amorphous In-Ga oxide (In:Ga = 1:1), O atom (bonded to 2 In and 1 Ga; 3.20 Å from the defect) (the lower in coupling of 2 such) at an O vacancy (charge 0; the missing O was bonded to 2 In and 1 Ga; nearest metals In at 1.6 Å, In at 1.8 Å, Ga at 2.2 Å, Ga at 3.6 Å and Ga at 3.7 Å) / r²SCAN (remark: such values missed their lab check; a learned potential made the glass) / quadrupole coupling C_Q of ¹⁷O: 4.85 MHz / field-gradient asymmetry η: 0.43
amorphous InGaZnO4, O atom (bonded to 1 In, 1 Ga and 2 Zn; 3.00 Å from the defect) at interstitial H (charge +1; as a hydroxyl; nearest metals Zn at 2.3 Å, Ga at 2.5 Å, Zn at 2.6 Å, Ga at 2.7 Å and Zn at 3.4 Å) / HSE06 on r2SCAN geometries (remark: such values missed their lab check; a learned potential made the glass) / quadrupole coupling C_Q of ¹⁷O: 3.43 MHz
amorphous In-Ga-Zn-O (In:Ga:Zn = 5:1:6), O atom (bonded to 1 Ga and 2 Zn; to 1 In, 1 Ga and 2 Zn without the defect; 2.92 Å from the defect) at an O vacancy (charge +2; the missing O was bonded to 1 In, 1 Ga and 1 Zn; nearest metals Zn at 2.4 Å, Ga at 2.7 Å, In at 2.8 Å, Zn at 3.2 Å and Zn at 3.3 Å) / LAK on r2SCAN geometries (remark: such values missed their lab check; a learned potential made the glass) / quadrupole coupling C_Q of ¹⁷O: 3.83 MHz
amorphous In-Ga-Zn-O (In:Ga:Zn = 1:1:4), O atom (neighbours Ga at 1.85 Å (which has 4 O), Ga at 1.88 Å (3 O), Zn at 2.01 Å (5 O); 2.78 Å from the defect) at an O vacancy (charge 0; the missing O was bonded to 1 In, 1 Ga and 1 Zn; nearest metals Ga at 1.4 Å, In at 1.8 Å, Zn at 2.5 Å, In at 3.5 Å and In at 3.5 Å) / r²SCAN (remark: such values missed their lab check; a learned potential made the glass) / quadrupole coupling C_Q of ¹⁷O: -4.41 MHz / field-gradient asymmetry η: 0.74
amorphous In-Zn oxide (In:Zn = 1:1), O atom (bonded to 4 Zn; 3.73 Å from the defect) at interstitial H (charge +1; as a hydroxyl; nearest metals Zn at 2.2 Å, Zn at 2.4 Å, Zn at 2.5 Å, In at 2.6 Å and In at 2.7 Å) / LAK on r2SCAN geometries (remark: such values missed their lab check; a learned potential made the glass; includes a lasting rearrangement of the glass) / quadrupole coupling C_Q of ¹⁷O: -2.26 MHz
amorphous In-Ga-Zn-O (In:Ga:Zn = 4:2:3), O atom (bonded to 3 In; 3.05 Å from the defect) at an O vacancy holding one H (charge +1; as H on metal; the missing O was bonded to 2 In and 1 Zn; nearest metals In at 2.0 Å, Zn at 2.1 Å, In at 2.1 Å, Ga at 3.5 Å and In at 3.5 Å) / LAK on r2SCAN geometries (remark: such values missed their lab check; a learned potential made the glass) / quadrupole coupling C_Q of ¹⁷O: 2.89 MHz
amorphous gallium-zinc oxide (1:1 Ga:Zn), O atom (bonded to 2 Ga and 1 Zn; 3.21 Å from the defect) at an O vacancy (charge 0; the missing O was bonded to 3 Ga; nearest metals Ga at 1.5 Å, Ga at 1.7 Å, Ga at 2.7 Å, Zn at 3.1 Å and Zn at 3.2 Å) / HSE06 on r2SCAN geometries (remark: such values missed their lab check; a learned potential made the glass) / quadrupole coupling C_Q of ¹⁷O: 5.04 MHz
amorphous indium-zinc oxide (1:2 In:Zn), O atom (bonded to 1 In and 2 Zn; 3.40 Å from the defect) at an O vacancy holding one H (charge +1; as H on metal; the missing O was bonded to 2 In and 2 Zn; nearest metals Zn at 2.0 Å, Zn at 2.1 Å, In at 2.1 Å, In at 2.4 Å and Zn at 3.4 Å) / LAK on r2SCAN geometries (remark: such values missed their lab check; a learned potential made the glass) / quadrupole coupling C_Q of ¹⁷O: 4.57 MHz